{"compound": "NpPt3", "space_group": "P6_3/mmc", "method": "r2SCAN meta-GGA", "mean atomic volume [Å^3/atom]": 17.8}
{"compound": "C8H12O8Si", "space_group": "P-42_1c", "method": "r2SCAN+rVV10 shifted to the HSE06 gap", "direct-transition absorption onset at α = 1 × 10⁴ cm⁻¹ [eV]": 6.89, "theoretical absorption onset relative to the band gap [eV]": 0.37, "direct-transition absorption onset at α = 10 × 10⁴ cm⁻¹ [eV]": 7.98, "direct-transition absorption coefficient α(589 nm) [per μm]": 0.00, "ideal solar cell efficiency η (thickness L = 0.5 μm, direct absorption) [%]": 0.0}